Calculated properties

Q: What does rev-vdW-DF2 on r2SCAN+rVV10 geometries give for the reaction Si-CH3 + H2O → Si-OH + CH4 of one molecule with one Si-CH3 bond in organosilicate glass (SiCOH) with two methyl groups to three Si (modelled as Si27C18O45H54) (at one 1.84 Å bond picked for a low product, with the attacked Si bonded to 3 O and 1 C, and the leaving C to 3 H and 1 Si at angles of 107°, 112° and 113° to the bond) (remark: not checked against measurements; the glass is a bond-switching model)?
A: The energy of the molecule beside the bond before it reacts (relative to the free gas and the empty glass) is -0.14 eV.

Task: estimate the rev-vdW-DF2 on r2SCAN+rVV10 geometries result for the reaction Si-O + HCl → Si-Cl + H-O of one molecule with one Si-O bond in amorphous Si2N2O (at one 1.63 Å bond picked for a low transition state and for a low product, with the attacked Si bonded to 3 O and 1 N, and the leaving O to 2 Si at an angle of 120° to the bond) (remark: not checked against measurements; a learned potential made the glass).
Answer: energy of the molecule beside the bond before it reacts (relative to the free gas and the empty glass) 0.01 eV

Q: What does r2SCAN+rVV10 give for the reaction Si-H + NH3 → Si-NH2 + H2 of one molecule with one Si-H bond in amorphous SiCN:H with a hydrogen content of 39 at.% (simulation cell Si36N22C28H54) (at one 1.49 Å bond picked for a low product, with the attacked Si bonded to 1 H, 2 N and 1 C, and the leaving H to 1 Si) (remark: not checked against measurements; the glass is a bond-switching model)?
A: The energy of the molecule beside the bond before it reacts (relative to the free gas and the empty glass) is -0.32 eV.

Q: What does rev-vdW-DF2 on r2SCAN+rVV10 geometries give for the reaction Si-H + H2 → Si-H + H2 of one molecule with one Si-H bond in hydrogenated amorphous silicon carbide (SiC:H) with 42% H (modelled as Si40C44H60) (at one 1.5 Å bond picked for a low product, with the attacked Si bonded to 1 H and 3 C, and the leaving H to 1 Si) (remark: not checked against measurements; the glass is a bond-switching model)?
A: The energy of the molecule beside the bond before it reacts (relative to the free gas and the empty glass) is -0.09 eV.

Q: What does r2SCAN on r2SCAN+rVV10 geometries give for the reaction Si-O + HF → Si-F + H-O of one molecule with one Si-O bond in non-crystalline SiOCN with 11 atom % H (represented by Si40O40N18C10H14) (for one reaction site picked to give a low-energy product, where O joining 2 Si at 144° is displaced from Si bonded to 3 O and 1 C, breaking a 1.64 Å bond) (remark: not checked against measurements; the glass is a bond-switching model)?
A: The energy of the molecule beside the bond before it reacts (relative to the free gas and the empty glass) is 0.52 eV.

Q: What does r2SCAN+rVV10 give for the reaction P-O + H2 → P-H + H-O of one molecule with one P-O bond in Si32P4O74 model of phosphosilicate glass with one phosphorus atom per eight silicon atoms (scission of a representative 1.59 Å bond, with 4 O around the attacked phosphorus and 2 P subtending 133° at the leaving oxygen) (remark: not checked against measurements; the glass is a bond-switching model)?
A: The energy of the molecule beside the bond before it reacts (relative to the free gas and the empty glass) is -0.09 eV.

Q: What does r2SCAN+rVV10 give for the reaction Si-O + HF → Si-F + H-O of one molecule with one Si-O bond in amorphous SiO2 (densified) (one scissile bond of 1.65 Å selected for a low-lying transition state, with 4 O around the target Si and 2 Si around the leaving O, whose other bond is at 124° to it) (remark: not checked against measurements; the glass is a bond-switching model)?
A: The energy of the molecule beside the bond before it reacts (relative to the free gas and the empty glass) is -0.10 eV.

Task: estimate the PBE0-D3(BJ) on r2SCAN+rVV10 geometries result for the reaction Si-O + NH3 → Si-NH2 + H-O of one molecule with one Si-O bond in OSG (SiCOH) with one methyl group per Si atom (modeled as Si22C22O33H66) (single site chosen for a low-energy TS and product: bond length 1.65 Å, Si under attack bound to 3 O and 1 C, departing O bound to 2 Si with a bond angle of 128°) (remark: not checked against measurements; the glass is a bond-switching model).
Answer: energy of the molecule beside the bond before it reacts (relative to the free gas and the empty glass) -0.19 eV